Computed values

## monoclinic Pt<sub>2</sub>HfSe<sub>3</sub>Te<sub>3</sub> in No. 8, two-dimensional structure, 1-layer slab
optB88-vdW results
remark: doubtful
ionization energy: 4.7 eV

## rhombohedral CdPb<sub>3</sub>S<sub>2</sub>Se<sub>2</sub> in No. 166, (11-20) surface plane, 10.4 Å thick film
HSE06 results
ionization energy: 5.1 eV

## PtSn<sub>2</sub>S<sub>5</sub>Se, neutral V<sub>S</sub> (site 3 of 5) in a sheet, 27-atom simulation cell
optB88-vdW results
remark: doubtful
ionization energy: 5.6 eV

## monoclinic CdVI<sub>4</sub> in No. 12, two-dimensional structure, 2 monolayers
rVV10 results
ionization energy: 4.9 eV

## monoclinic CdMg<sub>2</sub>Te<sub>3</sub> in No. 9, (010) surface plane, 20.5 Å thick film
LDA results
ionization energy: 5.8 eV

## monoclinic Zn<sub>2</sub>Ag<sub>2</sub>TeO<sub>6</sub> in No. 12, (010) surface plane, 9.2 Å thick film
PBEsol results
ionization energy: 5.2 eV

## Cs2SnCl2At2 in I4/mmm, (100) surface, 13.9 Å film
HSEsol results
ionization energy: 5.1 eV

## LuH2O2Cl in P21/m, (010) surface, 6.9 Å film
PBEsol results
ionization energy: 7.1 eV

## WMoS3Se in Pm, sheet, 2 layers
PBE0@PBE results
remark: doubtful
ionization energy: 6.2 eV

## monoclinic V<sub>2</sub>Ga<sub>2</sub>O<sub>7</sub> in No. 12, (010) surface plane, 8.5 Å thick film
r2SCAN+rVV10 results
ionization energy: 5.2 eV

## monoclinic MnGeCl<sub>4</sub> in No. 12, two-dimensional structure, 2 monolayers
MS0 results
ionization energy: 6.8 eV

## orthorhombic BiPtCuS<sub>3</sub> in No. 19, (001) surface plane, 12.5 Å thick film
r2SCAN+D3(BJ)-ATM+SOC results
ionization energy: 5.1 eV